Simulation summary

compound, space group, case, functional, remark, result
Ti2AlN, P63/mmc, "Cl trapped at a vacancy of N, Cl next to 6 Ti, including the vacancy's formation, Cl taken from HCl with release of H2, removed N referred to the pure element", RPBE on rescaled r²SCAN geometries, not checked against measurements, heat of solution without zero-point correction 5.22 eV; dissolution energy with r2SCAN zero-point correction 5.25 eV
PtAl₂, Fm3̄m, "Rh_{Al} defect, element-rich limits at μ_i = μ_i(pure element) or where a vacancy formation energy reaches zero, other compounds neglected", r2SCAN, not checked against measurements, "solution energy of Rh under Pt-rich conditions, relative to bulk Rh -0.13 eV; solution energy of Rh under Al-rich conditions, relative to bulk Rh 1.32 eV"
non-crystalline GeS₂, -, "one Cl2 molecule, most favorable site in one cell, center to nearest glass atom 3.49 Å before insertion, shortest contact after insertion 2.54 Å for Cl–S", PBE0-D3(BJ) on r²SCAN+rVV10 geometries, "not checked against measurements; a learned potential made the glass; for the intact gas, which may also react with the glass", "solution energy E_sol (gas-phase reference, negative = bound) -0.57 eV"
an extra In atom in amorphous La2O3, -, "charge 0, mean over cells' lowest sites", HSE06 on r²SCAN geometries, not checked against measurements; a learned potential made the glass; the glass settled further in some cells; charge or spin leaves the guest in some cells; this method may prefer other sites, solution energy referenced to the isolated In atom -1.37 eV
ZrC, Fm-3m, In on C's site, RPBE on r²SCAN geometries, not checked against measurements, "In impurity formation energy, referenced to bulk In and diamond 5.62 eV"
RuSi, Pm3̄m, Ta_{Ru} defect, r2SCAN, not checked against measurements, dissolution energy of Ta with elemental bulk Ta and Ru as reference states 1.97 eV
NiSi₂, Fm3̄m, Ge_{Si} defect, optB86b-vdW on r²SCAN geometries, not checked against measurements, dissolution energy of Ge with elemental bulk Ge and Si as reference states 0.40 eV
Re, P6₃/mmc, Cd_{Re} defect, optB86b-vdW on r²SCAN geometries, not checked against measurements, Cd defect formation energy (reference: elemental bulk Cd) 2.02 eV
an extra Pt atom in amorphous Si2N2O, -, "charge 0, mean over cells' lowest sites", PBEsol on r²SCAN geometries, not checked against measurements; a learned potential made the glass; the guest binds to a flaw of the glass in some cells, formation energy in the Pt-rich limit (bulk Pt reference) 1.40 eV; solution energy referenced to the isolated Pt atom -5.02 eV
Ag, Fm3̄m, Sc_{Ag} defect, RPBE on r²SCAN geometries, not checked against measurements, Sc defect formation energy (reference: elemental bulk Sc) -0.48 eV
amorphous Si₃N₄ with one added Cr atom, -, "q = +1, midgap Fermi level, mean over the most stable site in each supercell", DD-PBE0 on r²SCAN geometries, not checked against measurements; a learned potential made the glass; the guest binds to a flaw of the glass in some cells; the glass settled further in some cells, solution energy referenced to the isolated Cr atom -2.19 eV
Pd₂Si, P6̄2m, "Nb_{Pd} defect, lowest of the nonequivalent sites, elemental-reference or zero-vacancy-energy bounds for the rich limits, equilibrium with other compounds disregarded", optB86b-vdW on r²SCAN geometries, not checked against measurements, "solution energy of Nb under Pd-rich conditions, relative to bulk Nb 0.91 eV; solution energy of Nb under Si-rich conditions, relative to bulk Nb -0.10 eV"
Mo₃Si, Pm3̄n, Reᵢ defect, optB86b-vdW on r²SCAN geometries, not checked against measurements; it pushes an atom of Si off its site, Re defect formation energy (reference: elemental bulk Re) 6.95 eV
amorphous Ru₅₀Zr₅₀ with one added P atom, -, "relaxed from the largest voids, site-averaged", RPBE on r²SCAN geometries, not checked against measurements; a learned potential made the glass, formation energy in the P-rich limit (bulk P reference) -1.76 eV; solution energy at the transition state of the lowest-barrier hop (bulk P reference) -1.09 eV
amorphous GeS₂ with one added Rh atom, -, "q = +3, midgap Fermi level, mean over the most stable site in each supercell", HSE06 on r²SCAN geometries, not checked against measurements; a learned potential made the glass; the guest binds to a flaw of the glass in some cells; charge or spin leaves the guest in some cells; an electronic state is unsure; the glass settled further in some cells, solution energy referenced to the isolated Rh atom -1.82 eV
Mo2C, Pbcn, interstitial Os, PBEsol on r²SCAN geometries, not checked against measurements, Os defect formation energy (reference: elemental bulk Os) 6.29 eV